Crystal, Symmetry, System, Theory, Remark, Result, observed
DySc4, "I4/mmm, No. 139", -, LDA (VWN), -, N(E) within ~0.2 eV of E_F 3.670 states/eV per atom; near-E_F spin polarization -54.12 %; maximum local spin moment 4.713 Bohr magnetons, -
Ti2Cu3, C2/m, on the lattice of Ti2Pd3, r2SCAN, -, nearest-neighbor distance averaged over all atoms 2.689 Å; ⟨d⟩ from the Cu site to its 12 NNs 2.784 Å, -
Ca4TeSe3, R-3m, -, PBEsol, -, direction-averaged hole mass m_h (harmonic mean) 0.426 mₑ; G_Hill 32.09 GPa; Hill Young's modulus E_H 78.95 GPa; stiffness matrix element C11 88.90 GPa; stiffness matrix element C12 24.93 GPa, -
Na2LiH2At, I4/mmm, -, r2SCAN, -, unit-cell edge length a 4.511 Å; cell length c 11.00 Å; calculated density 3.930 g/cc; nearest-neighbor distance averaged over all atoms 2.294 Å; average distance between Na and its 2 nearest neighbours 2.402 Å; average distance between Li and its 2 nearest neighbours 1.924 Å, -
NaLiMgTe2, P3m1, -, PBEsol, -, lowest q = 0 optical phonon frequency ν_opt (minus sign if imaginary) 56.77 cm⁻¹; mean clamped-ion dielectric constant 5.504; lattice thermal conductivity (κ_xx + κ_yy + κ_zz)/3 at 300 K 2.071 W/(m·K); in-plane (⊥ c) lattice thermal conductivity at 300 K 2.456 W/(m·K); κ_L along the c axis at 300 K 1.300 W/(m·K); average κ_L at 300 K (isotopically pure) 2.096 W/(m·K), -
Si2Te, "Cmcm, No. 63", under 2 GPa pressure, LDA, -, N(E) within ~0.2 eV of E_F 0.257 states/eV per atom, -
NbCoNiSi2, F222, -, vdW-DF-C09, -, N(E) within ~0.4 eV of E_F 0.650 states/eV per atom; near-E_F spin polarization 1.09 %; maximum local spin moment 0.105 Bohr magnetons, -
Ga2AlAs3, "P3m1, No. 156", under 4 GPa pressure, r2SCAN, doubtful: two programs disagree under PBEsol, κ_L along the c axis at 300 K 36.04 W/(m·K), -
ordered EuFe2As0.5P1.5, "Amm2, No. 38", -, PBEsol, -, atomic volume 15 Å³ per atom, -
MgCuP, "P4/nmm, No. 129", -, PET-OMAD-S (machine-learned potential), -, formation energy from the elements -0.4 eV atom⁻¹, -
VB, "I4_1/amd, No. 141", -, PBEsol, -, formation energy from the elements -0.9 eV atom⁻¹, VB (Cmcm): formation enthalpy -138.49 kJ/mol (298 K)
La2Pd3NiAl2, P3m1, -, r2SCAN, -, computed band-gap energy 0.0 eV, -